* Pb2SSe(11-20) (#166), 4.3 Å slab: DFT (LDA) electron affinity 3.50 eV
* Ga2TeSe (#8), freestanding sheet, 2L: PBE0@PBE (remark: doubtful) electron affinity 3.25 eV
* orthorhombic zinc germanium dinitride(010) (#33), 9.6 Å slab: DFT-PBEsol electron affinity 4.40 eV
* titanium(III) nitride(001), 8.4 Å slab: DFT-PBE work function 2.76 eV; vs expt.: TiN (Fm-3m): work function 4.6 eV
* molybdenum(IV) selenide (#11), freestanding sheet, 2L: r2SCAN+D3(BJ) electron affinity 5.34 eV
* nickel monohydride(001) (#225), 5.5 Å slab: DFT-PBE (remark: doubtful) density of states within about 0.2 eV of the Fermi level 0.611 states/eV per atom
* LiSbTe2 (#164): DFT-HSE06 computed band gap 0.92 eV
* aluminum orthoniobate (#30): DFT-PBEsol bulk modulus 200 GPa
* In2ScY3N6 (#47): DFT (LDA) (remark: doubtful: it includes the strain energy of another functional's geometry) energy of mixing from Sc2InN3 and Y2InN3 in the Pmmm structure 27.07 meV/atom
* VTaCdO6(010) (#8), 7.4 Å slab: CHGNet 0.3.0 (machine-learned potential) surface energy 0.47 J/m2
* Al2PCl (#31): PBE+D3(BJ) lattice constant a 3.625 Å, lattice constant b 10.93 Å, lattice constant c 4.899 Å, density 2.060 g/cm³, mean distance to the nearest neighbour 2.252 Å, mean spacing of the layers 10.93 Å
* wurtzite cadmium monoxide: r2SCAN+D3(BJ) computed band gap 0.15 eV; vs expt.: CdO (phase not stated): band gap 0.84 eV (indirect)